Calculated properties

Q: What does r²SCAN give for LaAuGa6 in P4/mmm (pressure: 15 GPa)?
A: The change in volume is -12.31 %.

Task: estimate the GGA-PBEsol result for BeZnS2 in P-4m2 (pressure: 1.5 GPa).
Answer: change in volume -1.626 %

Q: What does r²SCAN give for Na2TaBiO6 in R3 (pressure: 2 GPa)?
A: The change in volume is -1.368 %.

Task: estimate the r²SCAN result for GeSiC2 in P-4m2 (pressure: 4 GPa).
Answer: change in volume -1.823 %

Q: What does HSE06+D3 give for C5N4 in R3c (at 2 GPa)?
A: The change in volume is -14.10 %.

Q: What does r²SCAN give for Ba3V2O8 in R-3m (at 8 GPa)?
A: The change in volume is -8.007 %.

Task: estimate the r²SCAN result for Co2NiGe2 in R3m (at 4 GPa).
Answer: change in volume -2.169 %

Task: estimate the r²SCAN result for ScNiF6 in R-3 (pressure: 3 GPa).
Answer: change in volume -9.295 %